{"compound": "anti-Th3P4-type La₄Bi₃", "system": "point defect Vac_La[0], La-rich", "method": "r2SCAN+rVV10", "energy of formation [eV]": 1.67}
{"compound": "La(CN₂)Cl", "space_group": "P2₁/m, No. 11", "system": "point defect Si_N, on the 2e position, fractional coordinates 0.57, 0.25, 0.84", "method": "DFT-HSE06", "(-1/0) acceptor level above the valence band [eV]": 2.65, "(-1/0) acceptor level below the conduction band [eV]": 2.01}
{"compound": "La3Cu3Bi4", "space_group": "I-43d", "system": "interstitial Bi", "method": "DFT-HSE06", "(0/+1) donor level above the valence band [eV]": 0.54, "(0/+1) donor level below the conduction band [eV]": 0.00}
{"compound": "Y₇ScO₁₂", "space_group": "C2/c, No. 15", "method": "DFT-r2SCAN", "formation enthalpy [eV per atom]": -3.86}
{"compound": "GaIrS", "space_group": "Pmn21", "system": "(011) surface, ending in half a plane of Ga over S and Ir", "method": "DFT-r2SCAN", "workfunction [eV]": 4.93}
{"compound": "Sr2ZnN2", "space_group": "I4/mmm", "system": "(001) surface, ending in Sr over N", "method": "DFT-r2SCAN", "remark": "The ionisation energy lies outside the usual range, so it may be wrong", "change in distance of the outermost Sr atoms from the slab midplane on relaxation [Å]": 0.04}
{"compound": "CsErS₂", "space_group": "P6₃/mmc, No. 194", "system": "S vacancy hopping, ion charge: -2, path: the easiest", "method": "r2SCAN+rVV10 on a learned potential's paths", "Em [eV]": 1.35}
{"compound": "AgInGeTe4", "space_group": "I-4", "system": "Al on Ge's site", "method": "DFT-HSE06", "(-1/0) acceptor level above the valence band [eV]": 0.03, "(-1/0) acceptor level below the conduction band [eV]": 1.32}
{"compound": "wurtzite beryllium selenide", "system": "self-trapped hole polaron", "method": "DFT-r2SCAN", "remark": "no self-trapped carrier was found", "trapping energy [eV]": 0.00}
{"compound": "Tl₂HfSe₃", "space_group": "P2₁/m, No. 11", "system": "self-trapped hole polaron", "method": "r2SCAN+rVV10", "remark": "no self-trapped carrier was found", "trapping energy [eV]": 0.00}
{"compound": "Ba₄In₂Te₂S₅", "space_group": "P4/mbm, No. 127", "system": "point defect Vac_Te[0], Te-rich", "method": "r2SCAN+rVV10", "energy of formation [eV]": 2.30}
{"compound": "Ti₂Ir₂BiAs", "space_group": "Pm, No. 6", "system": "point defect Ge_As, 1a site, fractional coordinates 0.99, 0, 0.51, growth limit where the defect forms most readily", "method": "r2SCAN with HSE06 band edges", "formation energy (EF = Eg/2) [eV]": -0.58}